PET-MAD-S 1.6+D3(BJ) (machine-learned potential) gives monoclinic BaAsTe2F (space group C2/m) (remark: doubtful: it relaxed to a cell whose proportions differ from the given one's by over 8%) a volume of 28.6 Å³/atom.